Simulation summary

We ran r²SCAN+rVV10 on rev-vdW-DF2 geometries on an ordered monolayer of the alcohol C4H10O (R-OH → RO* + H*, R = butyl, H* on a surface anion) on bare rutile GeO2(110) (4.2 molecules per nm², 3 per cell) (remark: not checked against measurements; sensitive to the slab's thickness; protons moved, so the layer isn't quite the equation's product) and found that its reaction energy per molecule (from the uncoated surface and the gas, negative if favourable) is -1.80 eV.

We ran rev-vdW-DF2 on an ordered monolayer of the amine C12H27N (R-NH2 → RNH2*, R = dodecyl) on bare tetragonal SrTiO3(001), SrO-ended (coverage 3.3 molecules nm⁻², 1 per surface cell) (remark: not checked against measurements) and found that its reaction energy per molecule (from the uncoated surface and the gas, negative if favourable) is -1.65 eV and its reaction energy per area (from the uncoated surface and the gas, negative if favourable) is -5.4 eV/nm².

We ran r²SCAN+rVV10 on rev-vdW-DF2 geometries on an ordered monolayer of the phosphonic acid C6H7O3P (R-PO(OH)2 → RPO3H* + ½ H2, R = phenyl) on bare (100)-oriented ZrN surface (coverage 4.77 molecules nm⁻², 2 per surface cell) (remark: not checked against measurements) and found that its reaction energy per molecule (from the uncoated surface and the gas, negative if favourable) is -4.52 eV and its work function of the uncoated surface is 2.31 eV.

When an ordered monolayer of the thiol C11H22S (R-SH → RS* + ½ H2, R = undec-10-enyl) on bare (110)-oriented NiAl surface (coverage 4.33 molecules nm⁻², 1 per surface cell) is calculated with optB88-vdW on rev-vdW-DF2 geometries (remark: not checked against measurements), the reaction energy per molecule (from the uncoated surface and the gas, negative if favourable) is -2.27 eV.

When an ordered monolayer of the phosphonic acid C12H24F3O3P (R-PO(OH)2 → RPO3H* + ½ H2, R = 12,12,12-trifluorododecyl) on bare Ag(111) substrate (coverage 4.63 molecules nm⁻², 1 per surface cell) is calculated with optB88-vdW on rev-vdW-DF2 geometries (remark: not checked against measurements), the reaction energy per molecule (from the uncoated surface and the gas, negative if favourable) is -2.63 eV.

We ran BEEF-vdW on rev-vdW-DF2 geometries on an ordered monolayer of the alcohol C8H18O (R-OH → RO* + H*, R = octyl, H* on a surface anion) on bare GaN(10-10) (4.06 molecules per nm², 2 per cell) (remark: not checked against measurements) and found that its reaction energy per molecule (from the uncoated surface and the gas, negative if favourable) is -2.72 eV.

We ran r²SCAN+rVV10 on rev-vdW-DF2 geometries on an ordered monolayer of the phosphonic acid C4H11O3P (R-PO(OH)2 → RPO3H* + H*, R = butyl, H* on a surface anion) on bare monoclinic ZrO2(001) (3.73 molecules per nm², 1 per cell) (remark: not checked against measurements; the surface may rebuild to a lower form) and found that its reaction energy per molecule (from the uncoated surface and the gas, negative if favourable) is -3.83 eV.

We ran rev-vdW-DF2 on an ordered monolayer of the thiol C12H23F3S (R-SH → RS* + H*, R = 12,12,12-trifluorododecyl, H* on a surface anion) on bare (10-10)-oriented AlN surface (coverage 4.32 molecules nm⁻², 2 per surface cell) (remark: not checked against measurements) and found that its reaction energy per molecule (from the uncoated surface and the gas, negative if favourable) is -3.91 eV and its reaction energy per area (from the uncoated surface and the gas, negative if favourable) is -16.9 eV/nm².

When an ordered monolayer of the alcohol C18H38O (R-OH → RO* + ½ H2, R = octadecyl) on bare Au(111) substrate (coverage 3.92 molecules nm⁻², 2 per surface cell) is calculated with optB88-vdW on rev-vdW-DF2 geometries (remark: not checked against measurements; without the herringbone reconstruction), the reaction energy per molecule (from the uncoated surface and the gas, negative if favourable) is -1.26 eV.

When an ordered monolayer of the carboxylic acid C5H10O2 (R-COOH → RCOO* + ½ H2, R = butyl) on bare Cu(110) (5.58 molecules per nm², 1 per cell) is calculated with rev-vdW-DF2 (remark: not checked against measurements; a thicker slab binds a little more weakly), the reaction energy per molecule (from the uncoated surface and the gas, negative if favourable) is -1.36 eV and the reaction energy per area (from the uncoated surface and the gas, negative if favourable) is -7.6 eV/nm².

When an ordered monolayer of the phosphonic acid C12H11O3P (R-PO(OH)2 → RPO3H* + ½ H2, R = biphenyl-4-yl) on bare Pt(111) (5 molecules per nm², 2 per cell) is calculated with BEEF-vdW on rev-vdW-DF2 geometries (remark: not checked against measurements; includes a rearrangement of the surface), the reaction energy per molecule (from the uncoated surface and the gas, negative if favourable) is -0.48 eV.

When an ordered monolayer of the thiol C10H5F17S (R-SH → RS* + ½ H2, R = 1H,1H,2H,2H-perfluorodecyl) on bare Al(111) substrate (coverage 2.42 molecules nm⁻², 1 per surface cell) is calculated with rev-vdW-DF2 (remark: not checked against measurements; a thicker slab binds a little more weakly), the reaction energy per molecule (from the uncoated surface and the gas, negative if favourable) is -1.86 eV and the reaction energy per area (from the uncoated surface and the gas, negative if favourable) is -4.5 eV/nm².

When an ordered monolayer of the phosphonic acid C6H7O3P (R-PO(OH)2 → RPO3* + H2, R = phenyl) on bare Ir(111) substrate (coverage 3.93 molecules nm⁻², 2 per surface cell) is calculated with optB88-vdW on rev-vdW-DF2 geometries (remark: not checked against measurements; a thicker slab probably binds a little more strongly), the reaction energy per molecule (from the uncoated surface and the gas, negative if favourable) is -1.40 eV.

We ran rev-vdW-DF2 on an ordered monolayer of the thiol C11H24S (R-SH → RS* + H*, R = undecyl, H* on a surface anion) on clean rutile SnO2(110) slab (coverage 4.66 molecules nm⁻², 2 per surface cell) (remark: not checked against measurements; sensitive to the slab's thickness) and found that its reaction energy per molecule (from the uncoated surface and the gas, negative if favourable) is -2.06 eV and its reaction energy per area (from the uncoated surface and the gas, negative if favourable) is -9.6 eV/nm².

We ran optB88-vdW on rev-vdW-DF2 geometries on an ordered monolayer of the phosphonic acid C18H39O3P (R-PO(OH)2 → RPO3H* + H*, R = octadecyl, H* on a surface anion) on clean α-Al2O3(1-102) surface (coverage 4.11 molecules nm⁻², 1 per surface cell) (remark: not checked against measurements) and found that its reaction energy per molecule (from the uncoated surface and the gas, negative if favourable) is -6.24 eV.

We ran optB88-vdW on rev-vdW-DF2 geometries on an ordered monolayer of the amine C12H27N (R-NH2 → RNH2*, R = dodecyl) on bare Re(0001) substrate (coverage 5.08 molecules nm⁻², 1 per surface cell) (remark: not checked against measurements) and found that its reaction energy per molecule (from the uncoated surface and the gas, negative if favourable) is -2.20 eV.